DFT results

Task: estimate the HSE06 hybrid DFT result for V_O–Ca_Hf in monoclinic HfO₂ (P2₁/c, No. 14) (charge +1, spin 1/2, on the O site with 3 Hf at a mean 2.08 Å, about C1 symmetry, nucleus: Hf with 7 O at 2.02 to 2.24 Å, 2.12 Å from the atom with the most spin) (remark: this charge is never the stable one).
Answer: ∫(ρ↑ − ρ↓) dV over the atom's Voronoi cell -0.011 electrons, Ns↑ − Ns↓ in the atom's PAW sphere -0.001 electrons, PAW-sphere p spin population of the atom -0.001 electrons and integrated d spin density inside the atomic PAW sphere -0.013 electrons

Q: What does HSE06 hybrid DFT give for Zr_Al–La_Al in α-Al₂O₃ (R-3c, No. 167) (charge -1, spin 1, about C1 symmetry, nucleus: Zr with 6 O at 2.08 to 2.24 Å, part of the defect and with the most spin)?
A: The ∫(ρ↑ − ρ↓) dV over the atom's Voronoi cell is 1.111 electrons, the Ns↑ − Ns↓ in the atom's PAW sphere is 0.089 electrons, the PAW-sphere p spin population of the atom is 0.001 electrons, the integrated d spin density inside the atomic PAW sphere is 0.819 electrons and the f-projected spin magnetization within the atom's PAW sphere is 0.002 electrons.

Q: What does r2SCAN on HSE06 geometries give for Be on Si's site next to Ti on Si's site in 4H-SiC (P63mc) (4H polytype, charge -1, spin 1/2, on the hexagonal site of Si and the quasi-cubic site of Si, about C1 symmetry, nucleus: Ti with 4 C at 1.95 to 2.06 Å, part of the defect, 4.42 Å from the atom with the most spin)?
A: The ∫(ρ↑ − ρ↓) dV over the atom's Voronoi cell is 0.016 electrons.

Q: What does DD-PBE0 on HSE06 geometries give for Sc_La in hexagonal La₂O₃ (charge +1, spin 1/2, about Cs symmetry, nucleus: Sc with 4 O at 1.99 to 2.02 Å, part of the defect, 3.15 Å from the atom with the most spin)?
A: The ∫(ρ↑ − ρ↓) dV over the atom's Voronoi cell is -0.009 electrons.

Task: estimate the HSE06 hybrid DFT result for Ga_Sn–F_O in rutile O₂Sn (P4₂/mnm, No. 136) (charge +1, spin 1/2, about Cs symmetry, nucleus: F with 2 Sn at 2.14 to 2.15 Å and 1 Ga at 2.36 Å, part of the defect, 3.17 Å from the atom with the most spin).
Answer: ∫(ρ↑ − ρ↓) dV over the atom's Voronoi cell -0.001 electrons and PAW-sphere p spin population of the atom -0.001 electrons

Task: estimate the DD-PBE0 on HSE06 geometries result for Sc_Hf–C_O in ordered Hf₀.₅Zr₀.₅O₂ (Pc, No. 7) (polar orthorhombic phase, Hf and Zr in alternate (001) planes, charge +2, spin 1/2, on the O site with 1 Hf and 2 Zr at a mean 2.11 Å, about C1 symmetry, nucleus: Zr with 7 O at 2.09 to 2.26 Å, 3.21 Å from the atom with the most spin).
Answer: ∫(ρ↑ − ρ↓) dV over the atom's Voronoi cell 0.010 electrons

Task: estimate the HSE06 hybrid DFT result for Cl_O in cubic O₃Y₂ (charge -1, spin 1, about C1 symmetry, nucleus: Y with 6 O at 2.23 to 2.37 Å, 3.53 Å from the atom with the most spin, mean of 2 alike).
Answer: ∫(ρ↑ − ρ↓) dV over the atom's Voronoi cell 0.141 electrons, Ns↑ − Ns↓ in the atom's PAW sphere 0.006 electrons, PAW-sphere p spin population of the atom 0.024 electrons, integrated d spin density inside the atomic PAW sphere 0.068 electrons and f-projected spin magnetization within the atom's PAW sphere 0.004 electrons

Task: estimate the HSE06 hybrid DFT result for V_Al–Hf_Al in wurtzite AlN (P6₃mc, No. 186) (charge +1, spin 3/2, about Cs symmetry, nucleus: Hf with 4 N at 1.96 to 2.07 Å, part of the defect, 4.47 Å from the atom with the most spin) (remark: the ground state is unsure).
Answer: ∫(ρ↑ − ρ↓) dV over the atom's Voronoi cell -0.006 electrons and integrated d spin density inside the atomic PAW sphere -0.005 electrons

Task: estimate the PBEsol on HSE06 geometries result for Si_Zr–La_Zr in m-O₂Zr (charge 0, spin 1/2, about C1 symmetry, nucleus: Si with 4 O at 1.63 to 1.69 Å, part of the defect, 3.07 Å from the atom with the most spin) (remark: a lower, rearranged state exists).
Answer: ∫(ρ↑ − ρ↓) dV over the atom's Voronoi cell 0.000 electrons

Q: What does DD-PBE0 on HSE06 geometries give for Se_Si–Au_Si in Si-I (charge 0, spin 1/2, about Cs symmetry, nucleus: Si with 4 Si at 2.32 to 2.36 Å, 3.84 Å from the atom with the most spin, mean of 2 alike) (remark: sensitive to the k-mesh)?
A: The ∫(ρ↑ − ρ↓) dV over the atom's Voronoi cell is 0.019 electrons.

Task: estimate the PBEsol on HSE06 geometries result for Ti_Hf–F_O in HfO₄Si (I4₁/amd, No. 141) (charge 0, spin 1/2, about Cs symmetry, nucleus: Ti with 7 O at 2.01 to 2.33 Å, part of the defect and with the most spin).
Answer: ∫(ρ↑ − ρ↓) dV over the atom's Voronoi cell 0.896 electrons

Task: estimate the HSE06 hybrid DFT result for Ni_Si in sinoite (N₂OSi₂) (charge -2, spin 1, about C1 symmetry, nucleus: Si with 1 O at 1.65 Å and 3 N at 1.65 to 1.75 Å, 3.04 Å from the atom with the most spin).
Answer: ∫(ρ↑ − ρ↓) dV over the atom's Voronoi cell 0.005 electrons, PAW-sphere p spin population of the atom 0.001 electrons and integrated d spin density inside the atomic PAW sphere 0.002 electrons